When the reaction Ni* + Htfac(g) → Ni(tfac)(g) + 0.5 H2(g) (tfac = trifluoroacetylacetonate) at the added Ni atom (originally bonded to 3 Ni) on Ni(111) with one atom added on the surface (surface unit cell of 1.30 nm²) is calculated with rev-vdW-DF2//r2SCAN+rVV10 (remark: not checked against measurements), the overall reaction energy per atom removed is 1.34 eV.